With r²SCAN, we obtain for Ti2Cr3Si4 in P21/c an average Bader volume of Ti of 10.2 Å³, an average Bader volume of Cr of 11.0 Å³ and an average Bader volume of Si of 16.4 Å³.
Calculations on Ca2RuN3 in Cmce with r²SCAN yield a largest sphere-integrated spin magnetic moment of 0.28 μB and an energy change from the most favourable altermagnetic order to the most favourable competing order of -16 meV per magnetic atom.